Simulation summary

CoFe14V (space group Cmmm) / r2SCAN meta-GGA / magnetic polarization J 2.20 T / spin polarization of the density of states at the Fermi level -45 %
KPuO(PO4) (space group C2/c) / r2SCAN meta-GGA / magnetic polarization J 0.38 T
Pt3Pd3Ni2 (space group Pmmm) / r2SCAN meta-GGA / magnetic polarization J 0.39 T / spin polarization of the density of states at the Fermi level -38 %
La2Co15Cu2 (space group R-3m) / r2SCAN meta-GGA / magnetic polarization J 1.16 T / spin polarization of the density of states at the Fermi level -56 %